Simulation summary

Task: estimate the a device simulation on DFT inputs result for Ba2PbO3 in P21/c (wavelength: 355, thickness: 2000, diameter: 50, bias: 3, gap: HSE06, bands: semilocal, electron mobility: 6, hole mobility: 1) (remark: with an input set by hand).
Answer: mobility of electrons in the photodiode 6.0 cm²/(V s) and mobility of holes in the photodiode 1.0 cm²/(V s)

Task: estimate the AMSET (on r2SCAN's bands) result for PbYCuS3 in Pnma.
Answer: mobility of electrons in the photodiode 4.6 cm²/(V s) and mobility of holes in the photodiode 3.2 cm²/(V s)

Task: estimate the a device simulation on DFT inputs result for InGeSe in R-3m, No. 166 (wavelength: 850, thickness: 600, diameter: 5, bias: 1.2, gap: HSE06, bands: hse06, electron mobility: 270) (remark: with an input set by hand).
Answer: mobility of electrons in the photodiode 270.0 cm²/(V s)

Task: estimate the AMSET (on r2SCAN's bands) result for anticotunnite caesium selenide.
Answer: mobility of electrons in the photodiode 24.0 cm²/(V s) and mobility of holes in the photodiode 1.3 cm²/(V s)

Task: estimate the AMSET (on r2SCAN's bands) result for ErPO4 in I41/amd.
Answer: mobility of electrons in the photodiode 9.9 cm²/(V s) and mobility of holes in the photodiode 3.3 cm²/(V s)

Q: What does AMSET (on r2SCAN's bands) give for CsPaO3 in Pm-3m, No. 221 (wavelength: 266, thickness: 1000, diameter: 30, bias: 2, gap: G0W0, bands: semilocal)?
A: The mobility of electrons in the photodiode is 2.0 cm²/(V s) and the mobility of holes in the photodiode is 64.1 cm²/(V s).

Task: estimate the AMSET (on HSE06's bands) result for ScInSe2 in R-3m.
Answer: mobility of electrons in the photodiode 26.0 cm²/(V s) and mobility of holes in the photodiode 104.0 cm²/(V s)

Task: estimate the AMSET (on HSE06's bands) result for SrSn3Te4 in Pm.
Answer: mobility of electrons in the photodiode 112.5 cm²/(V s) and mobility of holes in the photodiode 69.4 cm²/(V s)

Q: What does AMSET (on r2SCAN's bands) give for copper aluminum sulfide in R-3m, No. 166 (wavelength: 250, thickness: 2000, diameter: 50, bias: 3, gap: HSE06, bands: semilocal)?
A: The mobility of electrons in the photodiode is 227.2 cm²/(V s) and the mobility of holes in the photodiode is 62.6 cm²/(V s).

Task: estimate the AMSET (on r2SCAN's bands) result for Dy3GaS6 in Cmc21.
Answer: mobility of electrons in the photodiode 19.8 cm²/(V s) and mobility of holes in the photodiode 20.9 cm²/(V s)

Task: estimate the AMSET (on r2SCAN's bands) result for silicon diselenide in P21/c, No. 14 (wavelength: 280, thickness: 2000, diameter: 50, bias: 3, gap: HSE06, bands: semilocal).
Answer: mobility of electrons in the photodiode 50.6 cm²/(V s) and mobility of holes in the photodiode 11.0 cm²/(V s)

Q: What does AMSET (on HSE06's bands) give for chalcopyrite magnesium germanium arsenide?
A: The mobility of electrons in the photodiode is 2747.1 cm²/(V s) and the mobility of holes in the photodiode is 390.6 cm²/(V s).

Q: What does AMSET (on r2SCAN's bands) give for Hg3WO6 in P-1, No. 2?
A: The mobility of electrons in the photodiode is 36.7 cm²/(V s) and the mobility of holes in the photodiode is 2.2 cm²/(V s).

Q: What does AMSET (on r2SCAN's bands) give for Sr2Ag5ScS6 in C2/m, No. 12?
A: The mobility of electrons in the photodiode is 17.3 cm²/(V s) and the mobility of holes in the photodiode is 10.3 cm²/(V s).

Q: What does AMSET (on r2SCAN's bands) give for ordered GaSe0.75S0.25 in P63mc, No. 186?
A: The mobility of electrons in the photodiode is 134.3 cm²/(V s) and the mobility of holes in the photodiode is 74.9 cm²/(V s).

Q: What does AMSET (on r2SCAN's bands) give for high-temperature clinoenstatite (MgSiO3) in C2/c?
A: The mobility of electrons in the photodiode is 106.1 cm²/(V s) and the mobility of holes in the photodiode is 3.8 cm²/(V s).

Q: What does AMSET (on r2SCAN's bands) give for kesterite Ag2ZnSnTe4 (wavelength: 900, thickness: 500, diameter: 5, bias: 0, gap: HSE06, bands: semilocal)?
A: The mobility of electrons in the photodiode is 3113.7 cm²/(V s) and the mobility of holes in the photodiode is 187.7 cm²/(V s).

Task: estimate the AMSET (on r2SCAN's bands) result for CaGa2I6 in R3, No. 146.
Answer: mobility of electrons in the photodiode 7.6 cm²/(V s) and mobility of holes in the photodiode 1.9 cm²/(V s)

Task: estimate the AMSET (on r2SCAN's bands) result for germanium(IV) sulfide in R-3m, No. 166.
Answer: mobility of electrons in the photodiode 88.7 cm²/(V s) and mobility of holes in the photodiode 69.3 cm²/(V s)

Task: estimate the AMSET (on HSE06's bands) result for BiS2 in C2/m.
Answer: mobility of electrons in the photodiode 64.2 cm²/(V s) and mobility of holes in the photodiode 69.0 cm²/(V s)

Q: What does AMSET (on HSE06's bands) give for Ga2GeTe in I-42d, No. 122?
A: The mobility of electrons in the photodiode is 6275.5 cm²/(V s) and the mobility of holes in the photodiode is 295.8 cm²/(V s).

Task: estimate the AMSET (on r2SCAN's bands) result for BaPo in Fm-3m (wavelength: 500, thickness: 2000, diameter: 50, bias: 3, gap: HSE06, bands: semilocal).
Answer: mobility of electrons in the photodiode 33.6 cm²/(V s) and mobility of holes in the photodiode 32.9 cm²/(V s)

Q: What does AMSET (on r2SCAN's bands) give for Ba2ZnSe3 in Pnma, No. 62?
A: The mobility of electrons in the photodiode is 23.7 cm²/(V s) and the mobility of holes in the photodiode is 8.4 cm²/(V s).

Q: What does AMSET (on HSE06's bands) give for KSbP2Se6 in P21?
A: The mobility of electrons in the photodiode is 2.1 cm²/(V s) and the mobility of holes in the photodiode is 2.9 cm²/(V s).

Task: estimate the AMSET (on r2SCAN's bands) result for TlPaO3 in Pm-3m, No. 221.
Answer: mobility of electrons in the photodiode 4.3 cm²/(V s) and mobility of holes in the photodiode 19.0 cm²/(V s)

Task: estimate the AMSET (on r2SCAN's bands) result for SbPS4 in P-1.
Answer: mobility of electrons in the photodiode 4.4 cm²/(V s) and mobility of holes in the photodiode 1.9 cm²/(V s)

Task: estimate the AMSET (on r2SCAN's bands) result for Sr2ZnS3 in Pnma, No. 62.
Answer: mobility of electrons in the photodiode 34.1 cm²/(V s) and mobility of holes in the photodiode 6.6 cm²/(V s)

Task: estimate the AMSET (on r2SCAN's bands) result for Ca2AlO3Br in P4/nmm, No. 129.
Answer: mobility of electrons in the photodiode 13.2 cm²/(V s) and mobility of holes in the photodiode 10.1 cm²/(V s)

Q: What does AMSET (on r2SCAN's bands) give for orthorhombic indium vanadate (wavelength: 190, thickness: 2000, diameter: 50, bias: 3, gap: HSE06, bands: semilocal)?
A: The mobility of electrons in the photodiode is 3.8 cm²/(V s) and the mobility of holes in the photodiode is 8.2 cm²/(V s).

Task: estimate the AMSET (on r2SCAN's bands) result for zinc metagermanate ilmenite.
Answer: mobility of electrons in the photodiode 205.6 cm²/(V s) and mobility of holes in the photodiode 5.9 cm²/(V s)

Q: What does AMSET (on r2SCAN's bands) give for YInN2 in Pna21?
A: The mobility of electrons in the photodiode is 111.2 cm²/(V s) and the mobility of holes in the photodiode is 1.5 cm²/(V s).

Task: estimate the AMSET (on r2SCAN's bands) result for CaB2C2 in I4/mcm.
Answer: mobility of electrons in the photodiode 216.0 cm²/(V s) and mobility of holes in the photodiode 225.6 cm²/(V s)